{"formula": "non-crystalline In–Ga–Zn oxide with [In]:[Ga]:[Zn] = 3:1:2", "case": "In atom (neighbours O at 2.05, 2.15, 2.21 and 2.50 Å; H at 1.78 Å; nearest metal Zn at 3.31 Å; 1.78 Å from the defect) at an O vacancy holding one H (charge +1; as H on metal; the missing O was bonded to 2 In and 1 Ga; nearest metals In at 2.0 Å, In at 2.4 Å, Ga at 2.4 Å, Ga at 3.2 Å and Zn at 3.5 Å)", "xc": "HSE06 ΔSCF on r2SCAN geometries", "remark": "not checked against measurements; a learned potential made the glass; without the cell's charged background, about 0.2 eV higher per unit of positive charge", "core-level In 3d binding-energy shift (relative to its element's mean in the defect-free film) [eV]": 0.16}
{"formula": "H-occupied O vacancy in amorphous In-Ga oxide with In:Ga = 1:1", "xc": "HSE06 (relaxed in HSE06)", "remark": "a learned potential made the glass; not checked against measurements; leaves out levels buried in the valence band; some of its traps are shallow in r2SCAN, and may ionise in a larger cell", "standard deviation over sites of the filled Kohn-Sham defect level (charge -1) [eV]": 0.39}
{"formula": "reaction Al(CH3CH(CH2)CH3)(iPr-amd)* → Al(CH3CH(CH2)CH3)* + iPr-amd* on Al-terminated θ-CuAl2(001)", "case": "iPr-amd: N,N'-diisopropylacetamidinate", "xc": "r2SCAN+rVV10//rev-vdW-DF2", "remark": "the same calculation in rev-vdW-DF2 missed its lab check; the saddle has no imaginary mode on a rigid slab; DFT didn't follow the whole path", "activation barrier from the adsorbed reactant [eV]": 1.04}
{"formula": "non-crystalline In–Ga–Zn oxide with [In]:[Ga]:[Zn] = 2:3:1", "case": "Ga atom (bonded to 5 O at 1.85 to 1.99 Å), pristine structure from quench run 2", "xc": "LAK on r2SCAN geometries", "remark": "such values missed their lab check; a learned potential made the glass", "quadrupole coupling C_Q of ⁷¹Ga [MHz]": -6.8}
{"formula": "O vacancy near the nitrided SiO2/4H-SiC interface (polar faces)", "case": "nitrided SiO2/4H-SiC(0001) interface 1 (Si face), 3.9 Å into the a-SiO2, site coordinated by 2 Si", "xc": "HISS", "remark": "one site in one model; not converged with the cell's size; the same calculation in HSE06 missed its lab check", "effective correlation energy U (charge +1) [eV]": -0.90}
{"formula": "the gas-phase ion-pair formation e⁻ + TiF2 → TiF⁺ + F⁻ + e⁻", "xc": "PBE0-D3(BJ)//ωB97X-D3(BJ)", "remark": "not checked against measurements", "thermochemical threshold energy at 0 K [eV]": 10.04}
{"formula": "(0001) face of beta-Si3N4 bearing 6.0 NH2 and 6.0 NH species per square nanometre", "case": "C atom (in C2H10HfN3; bonded to 3 H and N; one of 2 alike) of the adsorbed product of the step N-Hf(NH2)(NMe2)2* + NH3 → N-Hf(NH2)2(NMe2)* + HNMe2 (earlier: Hf(NMe2)4 binds at N-H and loses NMe2 as HNMe2, then NH3 replaces the grafted group's NMe2 with NH2, releasing HNMe2), adsorbed at a surface density of 0.67 × 10¹⁴ per cm²", "xc": "r2SCAN ΔSCF on r2SCAN+rVV10 geometries", "remark": "not checked against measurements; the product may have lower forms", "core-level C 1s binding-energy shift (relative to C bonded to 3 H and N in gaseous Hf(NMe2)4) [eV]": -1.85, "initial-state part of the C 1s shift (relative to C bonded to 3 H and N in gaseous Hf(NMe2)4) [eV]": -0.99, "final-state (screening) part of the C 1s shift (relative to C bonded to 3 H and N in gaseous Hf(NMe2)4) [eV]": -0.86}
{"formula": "a free-standing (001) film of 2 cation layers cut from non-polar orthorhombic (Pbcn) ZrO2", "case": "indexed on a 5.0 × 5.6 × 5.2 Å cell, bare", "xc": "r2SCAN+rVV10", "remark": "not checked against measurements; the Pbcn crystal isn't quite a minimum; the film left that phase as it relaxed, and what it became depends on the search", "mean bond length of O bound to 2 cations (at the surface) [Å]": 2.04, "mean Bader charge of O bound to 2 cations (at the surface) [e]": -1.30, "mean bond length of O bound to 3 cations (at the surface) [Å]": 2.07, "mean Bader charge of O bound to 3 cations (at the surface) [e]": -1.31}
{"formula": "one W atom on free-standing monolayer 1H-TaS2 with one Ta vacancy", "xc": "rev-vdW-DF2", "remark": "the same calculation in r2SCAN+rVV10 missed its lab check", "binding energy (at its deepest site, against the free atom, positive if bound) [eV]": 13.45, "energy relative to bulk W (at its deepest site) [eV]": -4.71, "energy relative to an adatom on the pristine sheet (at its deepest site) [eV]": -7.19}
{"formula": "SiH2 adsorbed on OH-terminated amorphous HfO2 (6.7 OH nm⁻²)", "case": "molecular adsorption, coverage 0.84 nm⁻²", "xc": "r2SCAN+rVV10", "remark": "one small patch, and a learned potential made the glass; at best metastable, as a reacted form is lower in r2SCAN+rVV10; a bond of the surface opens", "deformation energy of the surface [eV]": 3.58, "deformation energy of the adsorbate [eV]": 0.15, "interaction energy of the deformed adsorbate and surface [eV]": -4.69, "nonlocal dispersion term of the adsorption energy [eV]": -0.18, "zero-point energy change on adsorption [eV]": 0.18, "highest harmonic wavenumber of the adsorbate [cm-1]": 2221}
{"formula": "Al in place of one Ru atom 4.2 Å below the Ru/Si-terminated CsCl-type RuSi(110) surface", "xc": "RPBE on rescaled rev-vdW-DF2 geometries", "remark": "the same calculation in rev-vdW-DF2 missed its lab check on pure metals", "substitution energy (Al taken from solid Al, Ru returned to solid Ru) [eV]": 2.26}
{"formula": "dried a-SiO2 slab with a free OH coverage of 1.4 nm⁻² and strained Si exposed at the surface", "case": "Cl atom (bonded to Si of the surface) of reacted HfCl4 (split into Cl3Hf (on O) and Cl (on Si)), adsorbed at a surface density of 0.69 × 10¹⁴ per cm²", "xc": "r2SCAN ΔSCF on r2SCAN+rVV10 geometries", "remark": "not checked against measurements; one small patch, and a learned potential made the glass; the surface is metastable, as it has a lower form; other products may be lower", "core-level Cl 2p3/2 binding-energy shift (relative to Cl bonded to Hf in gaseous HfCl4) [eV]": -0.13, "initial-state part of the Cl 2p3/2 shift (relative to Cl bonded to Hf in gaseous HfCl4) [eV]": 0.17, "final-state (screening) part of the Cl 2p3/2 shift (relative to Cl bonded to Hf in gaseous HfCl4) [eV]": -0.30}
{"formula": "gaseous GaF2Cl", "xc": "ωB97M-V//r2SCAN+rVV10", "remark": "only r2SCAN+rVV10 has a lab check's verdict", "dimerisation energy (per dimer, negative if bound) [eV]": -1.74}
{"formula": "Mo", "sg": "Im-3m", "case": "step along [001] on the (110) surface, unreconstructed monatomic step, vicinal (750) surface, terrace width 13.3 Å, Mo atom with coordination number 13 (cutoff 3.25 Å)", "xc": "DFT-PBEsol", "outward displacement from the bulk site (normal to the vicinal surface) [Å]": 0.04, "mean change in its bond lengths from the bulk [%]": -0.6, "centre of its occupied d states (relative to the Fermi level) [eV]": -2.90}
{"formula": "clean ruthenium (0001) surface", "case": "(cyclopentadienyl)tris(dimethylamido)hafnium adsorbed on a full inhibitor layer of hexafluoroacetylacetone (enol) (bound by Hhfac → C5HO2F6* + ½ H2; 2.5 per nm²), less one molecule per cell,, 1.57 nm² supercell", "xc": "transition-state theory on r2SCAN+rVV10", "remark": "not checked against measurements; with estimated vibrations", "Arrhenius activation energy of molecular desorption (250 °C) [eV]": 2.66, "log10 of the prefactor of molecular desorption in s⁻¹ (250 °C)": 23.9, "log10 of the rate constant of molecular desorption in s⁻¹ (150 °C)": -7.8, "log10 of the rate constant of molecular desorption in s⁻¹ (250 °C)": -1.7, "log10 of the rate constant of molecular desorption in s⁻¹ (350 °C)": 2.4}
{"formula": "slab of Si0.5Ge0.5(100)-(2×1) with one Cl at each end of every surface dimer", "case": "recoil ejection of SiCl from the surface, 1.22 nm² cell, 0 K, initial velocity along the outward normal given to the whole SiCl unit, which is anchored by 3 Si-Ge bonds and whose Si sits 2.03 Å below the top atom", "xc": "r2SCAN molecular dynamics", "remark": "not checked against measurements; the threshold for a recoil of one of its atoms alone could be quite different", "threshold recoil energy [eV]": 7.35, "ratio of the threshold recoil energy to the frozen-atom removal energy": 1.31}
{"formula": "BCl3 on the bare aluminum (111) surface", "case": "molecular adsorption, coverage 0.91 nm⁻²", "xc": "r2SCAN+rVV10", "remark": "some Bader basins are ill defined", "net Bader charge on the adsorbate [e]": -1.45}
{"formula": "reaction (MeCp)* + O* → cyclo[C(CH2)CHCHCHCH]* + OH* on Rh(211)", "xc": "r2SCAN+rVV10//rev-vdW-DF2", "remark": "not checked against measurements; the slab's lower magnetic state isn't used", "reaction energy (each species adsorbed separately) [eV]": -0.56}
{"formula": "process TaCl4(O2CH)(g) + e⁻ → TaCl3(O2CH)(g) + Cl⁺(g) + 2e⁻", "xc": "PBE0-D3(BJ)//ωB97X-D3(BJ)", "remark": "not checked against measurements", "thermochemical threshold energy at 0 K [eV]": 16.80}
{"formula": "rutile modification of TiO2", "case": "(001) film at 50% of the full misfit strain on MoO2, space group I-4", "xc": "r2SCAN+rVV10", "remark": "not checked against measurements", "calculated band gap [eV]": 2.4}
{"formula": "diamond cubic Si", "sg": "Fd-3m", "case": "interstitial calcium diffusion, path: the lowest for long-range travel, charge +2", "xc": "DFT-r2SCAN", "remark": "this method missed its lab check", "migration barrier at a hydrostatic volume change of -1.5% [eV]": 1.646, "migration barrier at a hydrostatic volume change of +1.5% [eV]": 1.581, "migration barrier at -2% biaxial strain in the (001) plane in the most favourable orientation [eV]": 1.655, "migration barrier at +2% biaxial strain in the (001) plane in the most favourable orientation [eV]": 1.548, "migration barrier at -1% strain under uniaxial stress along [110] in the most favourable orientation [eV]": 1.563, "migration barrier at +1% strain under uniaxial stress along [110] in the most favourable orientation [eV]": 1.539}
{"formula": "an isolated pair of neutral Zn and Ir atoms", "case": "lowest electronic state found, relative to the separate atoms", "xc": "scalar-relativistic r2SCAN", "remark": "not checked against measurements", "interaction energy (0.8 Å apart) [eV]": 454.2, "interaction energy (0.9 Å apart) [eV]": 272.5}
{"formula": "an isolated pair of neutral Ar and Co atoms", "case": "lowest electronic state found, the interaction energy over the bare nuclei's repulsion", "xc": "scalar-relativistic r2SCAN", "remark": "not checked against measurements; r2SCAN's free Co atom has a configuration that isn't the lowest in CCSD(T)", "screening function (2.4 Å apart)": 4.31e-05, "screening function (2.6 Å apart)": 1.71e-05, "screening function (2.8 Å apart)": 4.65e-06}
{"formula": "gaseous Co(CO)(NO)(N2)⁺", "case": "doublet, cation of: carbonyl(dinitrogen)(nitrosyl)cobalt", "xc": "ωB97X-D3(BJ)", "Co-C distance [Å]": 1.958, "shortest Co-N distance (center to ligand) [Å]": 1.787, "longest Co-N distance (center to ligand) [Å]": 2.045, "smallest C-Co-N angle [degrees]": 101, "largest C-Co-N angle [degrees]": 127, "N-Co-N angle [degrees]": 132}